Computed values

- CuLiSe (space group P4_2/mmc): HSE06 formation energy from the elements -0.81 eV atom⁻¹
- Te5O4F22 (space group I4/mmm): r2SCAN+rVV10 calculated density 3.11 g/cm^3, energy above the lowest-energy combination of other phases 42 meV per atom, E_coh 3.38 eV atom⁻¹
- BeLi2Cl4 (space group I-42m): r2SCANh mean atomic volume 21.7 A^3/atom
- BeP2O5F2 (space group I2_13): r2SCAN+rVV10 bulk modulus (K) 6 GPa, modulus of rigidity (G) 5 GPa, elastic modulus 11 GPa
- lutetium sulfide (Lu2S3) (space group Pnma): PBE calculated density 7.22 g/cm^3, energy above the lowest-energy combination of other phases 57 meV per atom, E_coh 5.48 eV atom⁻¹; vs experimental value: Lu2S3 (rhombohedral, R-3c): density 6.26 g/cm³ (298 K)
- MnCoSe4 (space group P2/m): r2SCAN (remark: the magnetic order is undecided) maximum local magnetic moment 4.08 μ_B, magnetization 0.23 T, abs((N_↑ − N_↓)/(N_↑ + N_↓)) at EF 41 %, E(lowest non-FM order) − E(FM) 0.0 meV per magnetic atom
- Sr7S2Br10 (space group Pm): r2SCAN calculated density 4.21 g/cm^3, energy above the lowest-energy combination of other phases 88 meV per atom, E_coh 4.01 eV atom⁻¹
- lithium thioindate (LiInS2) (space group Fd-3m): r2SCAN calculated VBM–CBM gap 2.16 eV; vs experimental value: LiInS2 (Pna21): band gap 3.6 eV